DFT results

formula; symmetry; system; theory; remark; result
Mg2CuAs2O8; #2; neutral V_O center (site 1 of 4), supercell size: 26 atoms; hybrid DFT (HSE06); -; "computed gap between filled and empty levels 3.104 eV; net spin moment of the cell 2 μB; largest spin moment on one atom 0.765 μB"
FrGaP; Immm; (100) surface, 5.8 Å film; DFT (PBEsol); -; computed band gap 0.00 eV
AuPd2InSn2 intermetallic; #164; -; PET-OMat-S (machine-learned potential); -; energy of formation -0.30 eV per atom
In2B4SbAs5; Cm; -; DFT (PBEsol); -; volume 18.6 Å³ per atom
rubidium molybdenum selenide RbMo3Se3; #176; (0001) surface plane, 6.7 Å thick film; DFT-LDA; doubtful: it includes the strain energy of another functional's geometry; surface energy 1.03 J/m²
Co3Cu intermetallic; #166; (11-20) surface plane, 4.9 Å thick film; HISS; doubtful: the cells may be in different spin or electronic states, so their differences needn't come from the stated change; work function 4.41 eV
NbRh; P4/mmm; (101) surface, 6.8 Å film; DFT (r2SCAN); -; density of states within about 0.2 eV of the Fermi level 1.102 states/eV per atom
Co3CuAl4 intermetallic; #123; -; DFT-LDA; -; density of states within about 0.4 eV of the Fermi level 0.421 states/eV per atom